Formula	Symmetry	Case	Theory	Remark	Highest-frequency Γ mode without LO–TO splitting [cm^-1]
Cd2I6Mn	No. 162	constrained to the Ca2MnI6 lattice	r2SCAN+rVV10	without LO-TO splitting	142